{"formula": "PdN2O6", "sg": "P21/c", "case": "atomically thin sheet, number of layers: 1", "xc": "LDA", "calculated Eg [eV]": 1.50}